First-principles data

Crystal; Space group; Case; Method; Hole mass (harmonic mean over directions) [m_e]
monoclinic Al2 Ga1 In1 O6; Cm; -3% equibiaxial strain in (010); LDA; 2.401